| formula | symmetry | method | barycentre of the filled part of the Te 5s band referenced to the Fermi energy [eV] | occupation n_5p per Te atom | barycentre of the filled part of the Te 5p band referenced to the Fermi energy [eV] |
|---|---|---|---|---|---|
| SnTa3Te6 | P6_3/mcm, no. 193 | r2SCAN+rVV10 | -11.66 | 4.2 | -3.26 |